First-principles data

formula & system & functional & remark & ΔG(separated reactants → H-transfer TS3) at 25 °C [kJ mol⁻¹] \\
\hline
Si-O bond breaking by H2O, with assistance from HF, in the water-solvated Si(OSiH3)F2-OSiH3 cluster model of SiO2 & associative attack at 1 molar etchant, with 3 more water molecules included explicitly & ωB97M-V/C-PCM//B3LYP-D4 & this method missed its lab check; in ωB97M-V/SMD it lies below a neighboring minimum, so is no barrier from that side & 63.6 \\